DFT results

formula, case, functional, remark, result
amorphous In-Zn mixed oxide with a molar In-to-Zn ratio of 5:1, "In atom (with a share of the trapped electrons; neighbours O at 2.07, 2.26 and 2.28 Å; nearest metal In at 2.93 Å; 2.61 Å from the defect) at interstitial H (charge -1; as a hydroxyl; nearest metals In at 2.6 Å, In at 2.6 Å, In at 2.7 Å, Zn at 2.9 Å and In at 2.9 Å)", r²SCAN ΔSCF, "not checked against measurements; a learned potential made the glass; it may ionize in a larger cell; metals trap two of the electrons, and in HSE06 such forms are almost never as stable as charge +1; includes a lasting rearrangement of the glass; without the cell's charged background, about 0.2 eV higher per unit of positive charge", In 3d core-level shift (CLS) from the mean In binding energy in the pristine film -0.13 eV
the aqueous equilibrium [Co(C6H5O7)(H2O)3] ⇌ [Co(C6H4O7)(H2O)3]⁻ + H⁺, "ligand, in any protonation state: citrate", PBE0-D3(BJ)/SMD//B3LYP-D4 with 12 explicit outer waters, the same calculation in ωB97M-V/SMD missed its lab check; the method's mean absolute error on like measurements is 2.2 log units, pK_a at 25 °C 5.3